Relaxed structures from a DFT study of interstitial He at the Si core of the Frank partial of vacancy type in SiC (P63mc)

They can include metastable forms and reference structures, such as a clean host or a free molecule. Learned potentials proposed many of the starting structures, and made any amorphous part.

The defect in the dipole's cell (C360HeSi360, charge -1, net moment 1 μB), relaxed in r2SCAN:
721
Lattice="15.9459 -19.0004 0.0069 16.0182 19.0004 0.1043 0 0 12.3107" pbc="T T T"
Si 21.265 -10.886 0.046
C 15.937 -9.073 0.033
C 21.253 -8.999 0.054
Si 19.474 -8.435 0.05
Si 24.799 -8.041 0.066
C 14.196 -6.487 0.051
C 19.481 -6.548 0.071
Si 15.983 -5.929 0.068
Si 21.236 -5.865 0.074
C 16.03 -4.059 0.101
C 21.25 -4.002 0.092
C 10.709 -3.707 0.068
Si 17.796 -3.437 0.104
Si 12.549 -3.336 0.101
C 17.872 -1.565 0.137
Si 21.351 -0.906 0.137
C 8.988 2.863 0.12
C 19.491 3.421 0.142
Si 21.253 3.98 0.133
Si 16.033 4.055 0.145
C 10.689 5.603 0.116
Si 7.118 5.745 0.068
C 21.278 5.848 0.104
C 16.011 5.929 0.12
Si 12.459 6.374 0.118
Si 17.773 6.568 0.111
C 7.128 7.652 0.067
C 12.469 8.252 0.098
C 17.769 8.462 0.091
Si 10.661 8.681 0.089
Si 15.993 9.076 0.092
C 10.664 10.561 0.069
C 12.691 -1.511 0.182
Si 10.981 -0.871 0.233
Si 16.134 -0.935 0.151
C 16.12 0.93 0.179
C 21.255 0.918 0.244
Si 14.388 1.549 0.199
Si 19.532 1.547 0.189
C 14.293 3.409 0.158
Si 10.734 3.744 0.153
C 11.042 0.917 0.291
Si 9.222 1.022 0.398
Si 6.354 0.23 1.226
C 7.998 -3.317 1.409
Si 4.457 -2.307 1.423
C 4.493 -0.358 1.351
Si 0.79 0.323 1.438
C 25.278 0.463 1.438
C 16.785 -16.753 1.479
C 18.619 -14.201 1.525
C 13.236 -14.035 1.511
Si 15.032 -13.488 1.52
C 15.044 -11.568 1.547
C 9.732 -11.096 1.525
Si 13.287 -10.821 1.542
C 7.946 -8.386 1.506
Si 11.514 -8.146 1.543
C 6.165 -5.674 1.48
Si 7.97 -5.224 1.466
C 2.629 -2.903 1.452
Si 27.189 0.529 1.527
C 6.349 2.284 1.482
Si 2.664 2.877 1.475
Si 20.407 -13.519 1.551
C 20.402 -11.59 1.577
Si 18.609 -10.997 1.565
C 18.599 -9.097 1.583
C 13.267 -8.928 1.558
C 23.925 -8.75 1.604
Si 16.83 -8.456 1.579
Si 22.119 -8.306 1.597
C 16.844 -6.568 1.603
C 22.118 -6.44 1.61
C 11.52 -6.264 1.559
Si 18.61 -5.936 1.612
Si 13.34 -5.831 1.592
Si 23.866 -5.71 1.604
C 18.645 -4.065 1.638
C 13.398 -3.982 1.636
C 23.843 -3.892 1.604
Si 15.183 -3.417 1.645
Si 20.396 -3.403 1.637
Si 9.817 -3.011 1.61
Si 25.492 -2.968 1.599
C 29.111 -2.934 1.58
Si 24.224 -1.086 1.567
C 30.899 -0.306 1.557
C 27.371 2.524 1.582
Si 29.188 3.026 1.589
Si 8.038 3.306 1.633
Si 23.88 3.796 1.593
C 8.03 5.216 1.62
C 23.934 5.648 1.603
Si 25.755 6.003 1.614
Si 9.778 6.096 1.647
Si 20.419 6.503 1.641
C 9.798 7.979 1.63
Si 7.983 8.373 1.608
C 15.124 8.421 1.634
C 20.418 8.389 1.623
Si 23.995 8.722 1.615
Si 13.33 8.94 1.632
Si 18.657 9.074 1.626
C 13.32 10.84 1.612
C 18.642 10.975 1.609
Si 11.511 11.299 1.606
Si 22.203 11.414 1.606
Si 16.859 11.632 1.608
C 11.496 13.213 1.596
C 16.842 13.554 1.59
Si 13.217 14.089 1.59
Si 18.639 14.173 1.582
Si 14.972 16.755 1.567
C 15.276 -1.554 1.689
C 20.486 -1.545 1.67
Si 13.55 -0.916 1.718
Si 18.73 -0.935 1.68
C 13.565 0.926 1.749
C 18.685 0.927 1.723
Si 16.955 1.561 1.715
C 11.679 3.32 1.704
C 16.894 3.438 1.687
C 22.095 3.357 1.674
Si 13.411 3.988 1.692
Si 18.644 4.052 1.678
C 13.372 5.84 1.661
C 18.642 5.93 1.653
Si 15.127 6.535 1.655
C 9.95 -1.18 1.802
Si 11.827 1.505 1.804
Si 22.181 1.499 1.81
C 8.764 -0.07 2.046
C 7.282 -0.561 2.612
Si 7.18 -2.511 2.903
Si 3.566 0.304 2.924
Si 24.47 1.268 2.935
C 14.045 -16.691 3.019
Si 15.873 -16.099 3.024
Si 8.847 -7.85 3.045
C 8.833 -5.949 3.022
Si 5.313 -4.948 3.012
C 5.346 -3.004 2.972
C 1.721 -0.325 2.965
C 3.588 2.236 3.005
Si 5.404 2.907 3.03
C 15.916 -14.172 3.054
Si 17.713 -13.557 3.067
Si 12.383 -13.296 3.054
C 17.719 -11.637 3.097
C 12.386 -11.381 3.076
Si 15.943 -10.969 3.091
Si 21.265 -10.886 3.124
Si 10.638 -10.569 3.067
C 15.936 -9.073 3.111
C 21.253 -8.999 3.131
C 10.601 -8.675 3.075
Si 14.179 -8.365 3.104
Si 19.474 -8.435 3.127
Si 24.799 -8.041 3.144
C 14.196 -6.487 3.129
C 19.481 -6.548 3.148
C 24.8 -6.172 3.142
Si 15.982 -5.929 3.145
Si 10.661 -5.571 3.097
Si 26.521 -5.264 3.14
C 10.709 -3.707 3.145
Si 22.991 -3.313 3.142
C 26.492 -3.336 3.135
Si 28.159 -2.329 3.116
C 23.153 -1.422 3.126
C 28.072 -0.27 3.078
Si 29.962 0.354 3.096
C 24.704 3.098 3.114
Si 26.543 3.323 3.128
C 5.384 4.87 3.083
C 26.605 5.251 3.149
Si 7.118 5.745 3.146
Si 23.076 6.326 3.149
C 7.128 7.652 3.144
C 10.664 10.56 3.146
C 21.304 10.846 3.147
Si 14.175 11.552 3.147
Si 19.539 11.585 3.145
C 14.148 13.493 3.13
C 19.529 13.506 3.125
Si 15.929 14.187 3.126
C 15.905 16.116 3.107
Si 17.727 16.75 3.093
Si 21.236 -5.865 3.151
C 16.029 -4.06 3.178
C 21.252 -4.001 3.169
Si 17.794 -3.437 3.182
Si 12.549 -3.336 3.179
C 17.869 -1.565 3.215
Si 16.132 -0.935 3.229
Si 21.355 -0.907 3.212
C 8.988 2.863 3.198
C 14.293 3.409 3.235
C 19.491 3.42 3.22
Si 10.734 3.744 3.231
Si 21.253 3.98 3.21
Si 16.033 4.055 3.223
C 10.689 5.603 3.194
C 21.277 5.847 3.182
C 16.011 5.929 3.197
Si 12.459 6.373 3.196
Si 17.773 6.568 3.189
C 23.077 8.204 3.153
C 12.469 8.251 3.175
C 17.769 8.462 3.169
Si 10.661 8.68 3.166
Si 21.323 8.953 3.159
Si 15.993 9.077 3.169
C 15.975 10.98 3.15
C 12.691 -1.511 3.259
Si 10.981 -0.871 3.311
C 16.119 0.93 3.256
C 21.26 0.918 3.321
Si 14.387 1.549 3.277
Si 19.535 1.547 3.267
C 11.042 0.917 3.369
Si 9.222 1.022 3.475
Si 6.354 0.23 4.304
C 4.493 -0.358 4.428
Si 7.97 -5.224 4.543
C 7.998 -3.317 4.487
C 2.629 -2.903 4.529
Si 4.457 -2.307 4.501
Si 0.789 0.323 4.515
C 25.277 0.461 4.511
C 16.785 -16.753 4.556
C 18.619 -14.201 4.602
C 13.236 -14.035 4.588
Si 15.032 -13.488 4.598
Si 20.407 -13.52 4.629
C 15.044 -11.569 4.625
C 9.732 -11.096 4.603
Si 18.608 -10.997 4.642
Si 13.287 -10.821 4.619
C 13.267 -8.928 4.636
C 7.946 -8.386 4.584
Si 11.514 -8.146 4.62
C 11.52 -6.264 4.637
C 6.165 -5.674 4.558
Si 24.224 -1.088 4.64
C 30.899 -0.306 4.634
Si 27.189 0.528 4.601
C 6.349 2.284 4.56
Si 2.664 2.877 4.553
Si 14.972 16.755 4.645
C 20.402 -11.59 4.654
C 18.599 -9.097 4.66
C 23.925 -8.75 4.681
Si 16.83 -8.457 4.656
Si 22.119 -8.307 4.675
C 16.844 -6.568 4.681
C 22.117 -6.44 4.688
Si 18.61 -5.936 4.69
Si 13.34 -5.831 4.67
Si 23.866 -5.711 4.682
C 18.644 -4.065 4.714
C 13.398 -3.983 4.714
C 23.842 -3.893 4.68
Si 15.183 -3.417 4.723
Si 20.395 -3.403 4.713
Si 9.817 -3.011 4.688
Si 25.492 -2.97 4.676
C 29.111 -2.935 4.658
C 20.484 -1.545 4.744
C 27.371 2.523 4.659
Si 29.188 3.026 4.667
Si 8.038 3.306 4.711
Si 23.88 3.794 4.668
C 8.03 5.216 4.697
C 23.935 5.647 4.679
C 13.372 5.84 4.739
C 18.642 5.93 4.731
Si 25.755 6.003 4.69
Si 9.778 6.096 4.725
Si 15.127 6.535 4.733
Si 20.419 6.503 4.719
C 9.798 7.979 4.707
Si 7.983 8.373 4.685
C 15.124 8.421 4.712
C 20.418 8.389 4.701
Si 23.995 8.722 4.693
Si 13.33 8.94 4.71
Si 18.657 9.074 4.704
C 13.32 10.839 4.689
C 18.642 10.975 4.687
Si 11.511 11.298 4.683
Si 22.203 11.414 4.684
Si 16.859 11.632 4.685
C 11.497 13.211 4.671
C 16.842 13.554 4.667
Si 13.217 14.088 4.667
Si 18.639 14.173 4.659
C 15.276 -1.554 4.767
Si 13.55 -0.916 4.796
Si 18.73 -0.935 4.756
C 13.565 0.926 4.827
C 18.685 0.928 4.8
Si 16.955 1.561 4.793
C 11.679 3.32 4.781
C 16.894 3.438 4.764
C 22.095 3.356 4.752
Si 13.411 3.988 4.77
Si 18.644 4.052 4.756
C 9.95 -1.18 4.879
Si 11.827 1.505 4.882
Si 22.181 1.5 4.892
C 8.764 -0.07 5.124
C 7.282 -0.561 5.69
C 5.346 -3.004 6.05
Si 7.18 -2.511 5.981
C 1.722 -0.325 6.042
Si 3.566 0.304 6.002
Si 24.472 1.272 6.006
C 14.045 -16.69 6.097
Si 15.874 -16.098 6.101
C 15.916 -14.172 6.132
Si 17.714 -13.556 6.145
Si 12.383 -13.296 6.132
Si 10.638 -10.569 6.144
Si 8.847 -7.85 6.123
C 8.833 -5.949 6.1
Si 5.313 -4.948 6.09
C 3.588 2.236 6.083
Si 5.404 2.907 6.108
C 17.719 -11.637 6.174
C 12.386 -11.38 6.154
Si 15.944 -10.969 6.169
Si 21.265 -10.887 6.201
C 15.936 -9.073 6.189
C 21.252 -8.999 6.208
C 10.601 -8.676 6.153
Si 14.179 -8.365 6.181
Si 19.474 -8.435 6.205
Si 24.799 -8.042 6.221
C 14.196 -6.487 6.206
C 19.48 -6.549 6.225
C 24.8 -6.173 6.219
Si 15.983 -5.929 6.223
Si 21.235 -5.866 6.228
Si 10.661 -5.571 6.175
Si 26.523 -5.268 6.216
C 21.248 -4.003 6.245
C 10.709 -3.707 6.223
Si 22.985 -3.316 6.216
C 26.494 -3.345 6.207
Si 28.158 -2.332 6.194
C 23.14 -1.424 6.192
C 28.075 -0.268 6.153
Si 29.964 0.355 6.173
C 24.704 3.1 6.19
Si 26.543 3.326 6.203
C 5.384 4.87 6.16
C 26.605 5.252 6.226
Si 7.118 5.745 6.223
Si 23.077 6.325 6.226
C 7.128 7.652 6.222
C 23.078 8.204 6.23
C 17.769 8.462 6.246
Si 10.661 8.68 6.244
Si 21.323 8.953 6.237
Si 15.993 9.076 6.247
C 10.664 10.56 6.224
C 21.305 10.846 6.225
C 15.975 10.98 6.228
Si 14.175 11.551 6.224
Si 19.539 11.585 6.222
C 14.148 13.491 6.207
C 19.529 13.506 6.202
Si 15.929 14.187 6.203
C 15.905 16.116 6.184
Si 17.728 16.75 6.17
C 16.03 -4.06 6.256
Si 17.795 -3.437 6.259
Si 12.549 -3.336 6.257
C 17.872 -1.565 6.293
C 12.691 -1.511 6.337
Si 16.133 -0.935 6.307
Si 21.349 -0.907 6.286
C 16.12 0.93 6.334
Si 19.534 1.548 6.345
C 8.988 2.863 6.276
C 14.293 3.409 6.313
C 19.491 3.421 6.297
Si 10.734 3.744 6.308
Si 21.253 3.98 6.288
Si 16.033 4.055 6.301
C 10.689 5.603 6.272
C 21.277 5.847 6.259
C 16.011 5.929 6.275
Si 12.459 6.373 6.273
Si 17.773 6.568 6.267
C 12.469 8.251 6.253
Si 10.981 -0.871 6.389
C 11.042 0.917 6.446
C 21.258 0.918 6.4
Si 14.388 1.549 6.355
Si 9.222 1.022 6.553
Si 6.354 0.23 7.382
C 4.493 -0.358 7.506
C 16.786 -16.752 7.634
C 6.165 -5.675 7.636
Si 7.97 -5.224 7.621
C 7.998 -3.317 7.564
C 2.629 -2.902 7.607
Si 4.457 -2.307 7.578
Si 0.79 0.323 7.592
C 25.271 0.465 7.578
C 6.349 2.284 7.638
Si 2.665 2.877 7.631
C 18.62 -14.201 7.68
C 13.237 -14.033 7.666
Si 15.033 -13.487 7.676
Si 20.407 -13.519 7.706
C 15.044 -11.568 7.703
C 20.402 -11.59 7.732
C 9.732 -11.096 7.68
Si 18.609 -10.996 7.72
Si 13.287 -10.821 7.697
C 18.599 -9.097 7.738
C 13.267 -8.928 7.713
Si 16.831 -8.456 7.734
C 7.946 -8.386 7.661
Si 11.514 -8.146 7.698
C 11.52 -6.264 7.714
Si 13.34 -5.831 7.747
Si 25.481 -2.987 7.738
C 29.115 -2.938 7.733
Si 24.214 -1.094 7.691
C 30.902 -0.305 7.712
Si 27.198 0.545 7.672
C 27.372 2.53 7.735
Si 29.191 3.029 7.745
Si 23.881 3.792 7.746
C 11.497 13.211 7.75
C 16.842 13.554 7.745
Si 13.217 14.086 7.744
Si 18.639 14.173 7.737
Si 14.974 16.756 7.722
C 23.925 -8.751 7.759
Si 22.118 -8.308 7.753
C 16.844 -6.568 7.759
C 22.115 -6.442 7.765
Si 18.611 -5.936 7.767
Si 23.862 -5.715 7.758
C 18.646 -4.065 7.793
C 13.398 -3.982 7.792
C 23.833 -3.9 7.755
Si 15.183 -3.417 7.801
Si 20.397 -3.403 7.792
Si 9.817 -3.011 7.765
C 15.276 -1.554 7.845
C 20.49 -1.545 7.824
Si 18.733 -0.936 7.835
Si 8.038 3.306 7.789
C 16.894 3.438 7.842
C 22.095 3.356 7.83
Si 13.411 3.988 7.848
Si 18.644 4.052 7.834
C 8.03 5.216 7.775
C 23.935 5.646 7.757
C 13.372 5.84 7.816
C 18.642 5.93 7.808
Si 25.755 6.002 7.768
Si 9.778 6.096 7.802
Si 15.127 6.535 7.811
Si 20.419 6.503 7.796
C 9.798 7.979 7.785
Si 7.983 8.373 7.763
C 15.124 8.421 7.79
C 20.418 8.389 7.779
Si 23.995 8.721 7.77
Si 13.33 8.94 7.788
Si 18.657 9.074 7.781
C 13.32 10.839 7.767
C 18.642 10.975 7.765
Si 11.511 11.298 7.761
Si 22.203 11.414 7.761
Si 16.859 11.632 7.763
Si 13.551 -0.916 7.874
C 13.565 0.926 7.904
C 18.685 0.927 7.877
Si 16.955 1.56 7.87
C 11.679 3.32 7.859
C 9.95 -1.18 7.957
Si 11.827 1.505 7.959
Si 22.178 1.499 7.971
C 8.764 -0.07 8.201
C 7.282 -0.561 8.768
C 5.346 -3.004 9.128
Si 7.18 -2.511 9.058
C 1.721 -0.325 9.12
Si 3.566 0.305 9.079
Si 24.466 1.268 9.092
C 14.049 -16.685 9.175
Si 15.876 -16.095 9.179
C 15.918 -14.17 9.21
Si 17.714 -13.555 9.223
Si 12.383 -13.295 9.21
C 12.386 -11.38 9.232
Si 15.944 -10.968 9.247
Si 10.638 -10.569 9.222
C 10.601 -8.676 9.231
Si 8.847 -7.85 9.2
C 8.833 -5.949 9.178
Si 5.313 -4.948 9.167
He 25.982 -1.071 9.215
C 28.099 -0.249 9.235
C 3.588 2.237 9.161
Si 5.404 2.907 9.186
C 5.384 4.87 9.238
Si 17.728 16.75 9.248
C 17.719 -11.636 9.252
Si 21.265 -10.886 9.279
C 15.937 -9.073 9.266
C 21.252 -8.999 9.287
Si 14.179 -8.365 9.259
Si 19.474 -8.435 9.283
Si 24.798 -8.041 9.299
C 14.196 -6.487 9.284
C 19.481 -6.548 9.304
C 24.799 -6.173 9.297
Si 15.983 -5.929 9.301
Si 21.236 -5.865 9.307
Si 10.661 -5.571 9.253
Si 26.52 -5.265 9.295
C 16.031 -4.059 9.334
C 21.253 -4.001 9.324
C 10.709 -3.707 9.301
Si 17.796 -3.437 9.337
Si 12.549 -3.336 9.335
Si 22.993 -3.312 9.298
C 26.486 -3.345 9.287
Si 28.173 -2.338 9.271
C 23.166 -1.419 9.281
Si 29.968 0.362 9.252
C 24.705 3.098 9.269
Si 26.543 3.325 9.283
C 26.605 5.252 9.305
C 10.689 5.603 9.349
Si 7.118 5.745 9.301
C 21.277 5.847 9.337
Si 23.077 6.325 9.304
Si 17.773 6.568 9.345
C 7.128 7.652 9.3
C 23.078 8.203 9.308
C 12.469 8.252 9.331
C 17.769 8.462 9.324
Si 10.661 8.681 9.322
Si 21.323 8.953 9.314
Si 15.993 9.076 9.325
C 10.663 10.561 9.302
C 21.305 10.846 9.302
C 15.975 10.98 9.306
Si 14.175 11.551 9.302
Si 19.539 11.585 9.3
C 14.148 13.492 9.286
C 19.529 13.506 9.28
Si 15.929 14.187 9.281
C 15.905 16.116 9.263
C 17.872 -1.565 9.371
C 12.691 -1.511 9.415
Si 16.134 -0.935 9.384
Si 21.361 -0.907 9.367
C 16.12 0.93 9.411
Si 14.387 1.549 9.432
Si 19.533 1.547 9.422
C 8.988 2.863 9.353
C 14.293 3.409 9.391
C 19.491 3.42 9.375
Si 10.734 3.744 9.386
Si 21.253 3.98 9.366
Si 16.033 4.055 9.378
C 16.011 5.929 9.353
Si 12.459 6.373 9.351
Si 10.981 -0.871 9.466
C 11.042 0.917 9.524
C 21.257 0.917 9.478
Si 9.222 1.022 9.631
Si 6.354 0.23 10.459
C 7.998 -3.317 10.642
C 4.493 -0.358 10.584
C 16.786 -16.752 10.712
C 13.238 -14.032 10.744
C 7.946 -8.386 10.739
C 6.165 -5.675 10.714
Si 7.97 -5.224 10.699
C 2.629 -2.902 10.685
Si 4.457 -2.307 10.656
Si 0.791 0.323 10.671
C 25.271 0.482 10.693
C 6.349 2.284 10.715
Si 2.665 2.877 10.708
C 18.62 -14.201 10.758
Si 15.034 -13.486 10.753
Si 20.407 -13.519 10.784
C 15.045 -11.567 10.78
C 20.402 -11.59 10.81
C 9.732 -11.096 10.758
Si 18.609 -10.996 10.798
Si 13.287 -10.821 10.775
C 18.599 -9.097 10.816
C 13.267 -8.928 10.791
C 23.925 -8.75 10.837
Si 16.831 -8.456 10.812
Si 22.118 -8.307 10.83
Si 11.514 -8.146 10.776
C 16.844 -6.568 10.836
C 22.117 -6.44 10.843
C 11.52 -6.264 10.792
Si 18.611 -5.936 10.845
Si 13.34 -5.831 10.825
Si 23.864 -5.711 10.837
C 23.838 -3.894 10.839
Si 9.817 -3.011 10.843
Si 25.486 -2.976 10.84
C 29.114 -2.938 10.816
Si 24.216 -1.082 10.822
C 30.902 -0.305 10.791
Si 27.197 0.548 10.769
C 27.373 2.532 10.816
Si 29.191 3.03 10.823
Si 23.88 3.793 10.825
C 23.935 5.646 10.835
Si 25.755 6.003 10.846
Si 7.983 8.373 10.841
Si 23.995 8.721 10.848
C 13.32 10.839 10.845
C 18.642 10.975 10.842
Si 11.511 11.299 10.839
Si 22.203 11.414 10.839
Si 16.859 11.632 10.841
C 11.496 13.212 10.828
C 16.842 13.554 10.823
Si 13.217 14.086 10.823
Si 18.639 14.173 10.815
Si 14.974 16.756 10.801
C 18.646 -4.065 10.87
C 13.398 -3.982 10.869
Si 15.183 -3.417 10.878
Si 20.398 -3.403 10.869
C 15.276 -1.554 10.922
C 20.491 -1.545 10.901
Si 18.733 -0.935 10.912
Si 16.955 1.56 10.948
Si 8.038 3.306 10.866
C 11.679 3.32 10.937
C 16.894 3.438 10.92
C 22.094 3.357 10.907
Si 13.411 3.988 10.926
Si 18.644 4.052 10.911
C 8.03 5.216 10.853
C 13.372 5.84 10.894
C 18.642 5.93 10.886
Si 9.778 6.096 10.88
Si 15.127 6.535 10.888
Si 20.419 6.503 10.874
C 9.798 7.979 10.863
C 15.124 8.421 10.867
C 20.418 8.389 10.856
Si 13.33 8.94 10.865
Si 18.657 9.074 10.859
C 9.95 -1.18 11.035
Si 13.551 -0.916 10.951
C 13.565 0.926 10.982
C 18.684 0.927 10.955
Si 11.827 1.505 11.037
Si 22.177 1.499 11.047
C 8.764 -0.07 11.279
C 7.282 -0.561 11.845
Si 7.18 -2.511 12.136
Si 5.313 -4.948 12.245
C 5.346 -3.004 12.205
C 1.722 -0.325 12.198
Si 3.566 0.304 12.157
Si 24.466 1.279 12.181
C 3.588 2.237 12.238
C 14.046 -16.69 12.252
Si 15.874 -16.098 12.257
C 15.916 -14.171 12.287
Si 17.714 -13.556 12.3
Si 12.383 -13.295 12.287
C 17.719 -11.637 12.33
C 12.386 -11.38 12.309
Si 15.944 -10.969 12.324
Si 10.638 -10.569 12.3
C 10.601 -8.676 12.308
Si 14.179 -8.365 12.337
Si 8.847 -7.85 12.278
C 8.833 -5.949 12.255
Si 10.661 -5.571 12.33
Si 28.159 -2.329 12.349
C 28.076 -0.266 12.314
Si 29.964 0.355 12.33
Si 5.404 2.907 12.263
C 5.384 4.87 12.316
C 15.905 16.116 12.341
Si 17.728 16.75 12.326
C 24.8 -6.172 12.376
Si 26.522 -5.265 12.374
Si 22.988 -3.314 12.378
C 26.493 -3.339 12.371
C 23.146 -1.422 12.368
C 24.704 3.106 12.351
Si 26.543 3.327 12.363
C 26.605 5.254 12.383
Si 23.077 6.325 12.382
C 23.078 8.204 12.386
Si 21.323 8.953 12.392
C 21.305 10.846 12.38
C 15.975 10.98 12.383
Si 14.175 11.551 12.38
Si 19.539 11.585 12.378
C 14.148 13.492 12.364
C 19.529 13.506 12.358
Si 15.929 14.187 12.359
